crystal  space group  case  functional  remark  result
H interstitial in amorphous Ga-Zn-O (Ga:Zn = 2:1)  -  realization no. 1 of the 168-atom cell  DD-PBE0  a learned potential made the glass; the activation energy is too high, to judge by measurements  activation energy for long-range migration out of the deepest trap site, charge +1 1.52 eV
polar orthorhombic (Pca21) ZrO2 with Si on 6.25% of the cation sites, with the dopants filling adjacent cation planes in turn, normal to the polar phase's c axis  -  stress-free, Zr30Si2O64 cell, single domain, axis 1 the long one and 3 along the polarization as counted from fluorite  PBEsol  not checked against measurements  piezoelectric charge coefficient (d33) -1.6 pm/V; piezoelectric charge coefficient (d31) -1.7 pm/V; piezoelectric charge coefficient (d32) -4.4 pm/V; piezoelectric charge coefficient (d15) -3.1 pm/V; piezoelectric charge coefficient (d24) 11.2 pm/V; thin-film piezoelectric coefficient d33,f along c, substrate-clamped -3.57 pm/V
F-43m SiGe containing 8.7×10²⁰ cm⁻³ of P_Si defects (3.7% of Si sites)  -  ordered alloy phase, periodic dopants in the neutral charge state, undoped r2SCAN lattice vectors, spin-orbit effects omitted  r²SCAN  the same calculation in HSE06 missed its lab check  electron optical effective mass 0.393 m_e; unscreened plasma energy ħω_p 1.75 eV
cubic Li₂AgSn  No. 216  cell and coordinates from the r²SCAN meta-GGA  PBEsol + Boltzmann transport with a constant mean free path  the same calculation in r2SCAN missed its lab check  apparent carrier conc. n_Hall at 295 K (from magnitude of avg. R_H) 2.64 ×10²² cm⁻³; μ_H/λ at 295 K (mean free path λ in nm) 1.95 cm² V⁻¹ s⁻¹